Calculated properties

We ran r2SCAN+rVV10 on a tetragonal-phase (P4mm) PbTiO$_3$ (001) capacitor with a SrO-ended SrRuO$_3$(001) lower electrode and a Pt(001) upper electrode, shorted (thickness 17 cation planes, TiO$_2$ ending, SrRuO$_3$ (cubic perovskite) and Pt (fcc) strained to fit the film, abrupt monodomain, downward polarization, plane 1 at the top interface) (remark: not checked against measurements) and found that its electronic density of states D(E$_F$) in cation layer 1 is 0.054 per eV per cation, its electronic density of states D(E$_F$) in cation layer 2 is 0.0054 per eV per cation, its electronic density of states D(E$_F$) in cation layer 3 is 0.0027 per eV per cation, its electronic density of states D(E$_F$) in cation layer 4 is 0.00011 per eV per cation, its electronic density of states D(E$_F$) in cation layer 5 is 9.3e-05 per eV per cation and its electronic density of states D(E$_F$) in cation layer 6 is 1.1e-05 per eV per cation.

When a shorted capacitor of polar (Pca21) ZrO2 (111) between Ru(0001) electrodes (6 cation planes thick, hcp Ru strained to fit the film, abrupt single-domain model, polarization counted from cubic fluorite, with 1 O added for each outermost cation at its top interface, polarized toward the top interface, planes counted from the interface that the polarization points away from) is calculated with r2SCAN+rVV10 (remark: not checked against measurements), the electronic density of states D(E$_F$) in cation layer 1 is 0.074 per eV per cation, the electronic density of states D(E$_F$) in cation layer 2 is 0.0039 per eV per cation, the electronic density of states D(E$_F$) in cation layer 3 is 0.00018 per eV per cation, the electronic density of states D(E$_F$) in cation layer 4 is 5.4e-05 per eV per cation, the electronic density of states D(E$_F$) in cation layer 5 is 0.00069 per eV per cation and the electronic density of states D(E$_F$) in cation layer 6 is 0.014 per eV per cation.

When a ferroelectric o-phase (Pca21) ZrO$_2$ (001) layer between two grounded W (110) contacts (8 cation planes thick, bcc W strained to fit the film, abrupt single-domain model, polarization counted from cubic fluorite, with 1/2 O removed and 1/2 N added for each outermost cation at its top interface, polarized away from the top interface, planes counted from the interface that the polarization points away from) is calculated with r2SCAN+rVV10 (remark: not checked against measurements), the electronic density of states D(E$_F$) in cation layer 1 is 0.091 per eV per cation, the electronic density of states D(E$_F$) in cation layer 2 is 0.0051 per eV per cation, the electronic density of states D(E$_F$) in cation layer 3 is 0.00028 per eV per cation, the electronic density of states D(E$_F$) in cation layer 4 is 2.3e-05 per eV per cation, the electronic density of states D(E$_F$) in cation layer 5 is 4.4e-05 per eV per cation and the electronic density of states D(E$_F$) in cation layer 6 is 0.00051 per eV per cation.

We ran r2SCAN+rVV10 on a shorted capacitor of polar (Pca21) ZrO2 (001) between RuAl(110) electrodes (8 cation planes thick, CsCl-type RuAl strained to fit the film, abrupt single-domain model, polarization counted from cubic fluorite, polarized from bottom to top, with one O moved from the film's outermost layer into the electrode at the top interface, one per 80 Å², neutral cell, planes counted from the interface that the polarization points away from) (remark: not checked against measurements) and found that its electronic density of states D(E$_F$) in cation layer 1 is 0.061 per eV per cation, its electronic density of states D(E$_F$) in cation layer 2 is 0.0033 per eV per cation, its electronic density of states D(E$_F$) in cation layer 3 is 0.00025 per eV per cation, its electronic density of states D(E$_F$) in cation layer 4 is 1.9e-05 per eV per cation, its electronic density of states D(E$_F$) in cation layer 5 is 3.5e-05 per eV per cation and its electronic density of states D(E$_F$) in cation layer 6 is 0.00043 per eV per cation.

We ran r2SCAN+rVV10 on wurtzite AlN(0001) sandwiched between short-circuited Ru(0001) electrodes (8 cation planes thick, hcp Ru strained to fit the film, abrupt single-domain model, with 1/3 N removed for each outermost cation at its top interface, polarized away from the top interface, planes counted from the interface that the polarization points away from) (remark: not checked against measurements) and found that its electronic density of states D(E$_F$) in cation layer 1 is 0.016 per eV per cation, its electronic density of states D(E$_F$) in cation layer 2 is 0.00085 per eV per cation, its electronic density of states D(E$_F$) in cation layer 3 is 9.5e-05 per eV per cation, its electronic density of states D(E$_F$) in cation layer 4 is 1.5e-05 per eV per cation, its electronic density of states D(E$_F$) in cation layer 5 is 4e-05 per eV per cation and its electronic density of states D(E$_F$) in cation layer 6 is 0.00042 per eV per cation.

When a ferroelectric o-phase (Pca21) Hf$_{0.5}$Zr$_{0.5}$O$_2$ (001) layer between two grounded Mo (110) contacts (8 cation planes thick, ordered alloy, bcc Mo strained to fit the film, abrupt single-domain model, polarization counted from cubic fluorite, with Sr in place of all the outermost cations and 1 O removed for each outermost cation at its top interface, polarized away from the top interface, planes counted from the interface that the polarization points away from) is calculated with r2SCAN+rVV10 (remark: not checked against measurements), the electronic density of states D(E$_F$) in cation layer 1 is 0.038 per eV per cation, the electronic density of states D(E$_F$) in cation layer 2 is 0.0017 per eV per cation, the electronic density of states D(E$_F$) in cation layer 3 is 0.00011 per eV per cation, the electronic density of states D(E$_F$) in cation layer 4 is 1.2e-05 per eV per cation, the electronic density of states D(E$_F$) in cation layer 5 is 5e-05 per eV per cation and the electronic density of states D(E$_F$) in cation layer 6 is 0.00067 per eV per cation.

When the short-circuited VN(111)/wz-Zn$_{0.67}$Mg$_{0.33}$O(0001)/VN(111) heterostructure with each electrode terminated by its N plane (8 cation monolayers, alloy ordered with zigzag chains of the minor cation, misfit taken up by straining the rocksalt VN, atomically abrupt interfaces, no domain walls, numbering starts at the interface with negative polarization charge) is calculated with r2SCAN+rVV10 (remark: not checked against measurements; an electrode reconstructed), the electronic density of states D(E$_F$) in cation layer 1 is 0.0033 per eV per cation, the electronic density of states D(E$_F$) in cation layer 2 is 0.00011 per eV per cation, the electronic density of states D(E$_F$) in cation layer 3 is 1.4e-05 per eV per cation, the electronic density of states D(E$_F$) in cation layer 4 is 2e-06 per eV per cation, the electronic density of states D(E$_F$) in cation layer 5 is 8.2e-06 per eV per cation and the electronic density of states D(E$_F$) in cation layer 6 is 9.2e-05 per eV per cation.

When a ferroelectric Pca2_1 ZrO$_2$(001) film sandwiched between O-terminated RuO$_2$(100) electrodes under short-circuit conditions (8 cation planes thick, rutile RuO2 strained to fit the film, abrupt single-domain model, polarization counted from cubic fluorite, polarized from bottom to top, with one O moved from the film's outermost layer into the electrode at the bottom interface, one per 80 Å², neutral cell, planes counted from the interface that the polarization points away from) is calculated with r2SCAN+rVV10 (remark: not checked against measurements; an electrode reconstructed; the film's middle turned into the tetragonal phase), the electronic density of states D(E$_F$) in cation layer 1 is 0.027 per eV per cation, the electronic density of states D(E$_F$) in cation layer 2 is 0.0018 per eV per cation, the electronic density of states D(E$_F$) in cation layer 3 is 0.00018 per eV per cation, the electronic density of states D(E$_F$) in cation layer 4 is 1.3e-05 per eV per cation, the electronic density of states D(E$_F$) in cation layer 5 is 1.1e-05 per eV per cation and the electronic density of states D(E$_F$) in cation layer 6 is 0.00013 per eV per cation.

When the short-circuited TaN(111)/wz-Al$_{0.86}$Sc$_{0.14}$N(0001)/TaN(111) heterostructure with each electrode terminated by its Ta plane (8 cation monolayers, alloy ordered with zigzag chains of the minor cation, misfit taken up by straining the rocksalt TaN, atomically abrupt interfaces, no domain walls, numbering starts at the interface with negative polarization charge) is calculated with r2SCAN+rVV10 (remark: not checked against measurements; an electrode reconstructed), the electronic density of states D(E$_F$) in cation layer 1 is 0.016 per eV per cation, the electronic density of states D(E$_F$) in cation layer 2 is 0.0012 per eV per cation, the electronic density of states D(E$_F$) in cation layer 3 is 0.00014 per eV per cation, the electronic density of states D(E$_F$) in cation layer 4 is 1.8e-05 per eV per cation, the electronic density of states D(E$_F$) in cation layer 5 is 2e-05 per eV per cation and the electronic density of states D(E$_F$) in cation layer 6 is 0.00015 per eV per cation.

We ran r2SCAN+rVV10 on a shorted capacitor of polar (Pca21) HfO2 (001) between O-ended RuO2(100) electrodes (8 cation planes thick, rutile RuO2 strained to fit the film, abrupt single-domain model, polarization counted from cubic fluorite, polarized from bottom to top, with one O moved from the film's outermost layer into the electrode at the top interface, one per 79 Å², neutral cell, planes counted from the interface that the polarization points away from) (remark: not checked against measurements; an electrode reconstructed) and found that its electronic density of states D(E$_F$) in cation layer 1 is 0.068 per eV per cation, its electronic density of states D(E$_F$) in cation layer 2 is 0.0041 per eV per cation, its electronic density of states D(E$_F$) in cation layer 3 is 0.00054 per eV per cation, its electronic density of states D(E$_F$) in cation layer 4 is 4.2e-05 per eV per cation, its electronic density of states D(E$_F$) in cation layer 5 is 1.3e-05 per eV per cation and its electronic density of states D(E$_F$) in cation layer 6 is 0.00011 per eV per cation.